Simulation summary

Calculations on Mg2RhAl3(10-10) surface (P63/mmc, hexagonal) (d_slab = 9.1 Å) with r2SCAN yield a surface energy of 1.01 J/m2.

Calculations on ordered CdS0.4Se0.6(11-20) surface (R3m, rhombohedral) (d_slab = 8.5 Å) with Stillinger-Weber (force field) yield a surface energy of 0.82 J/m2.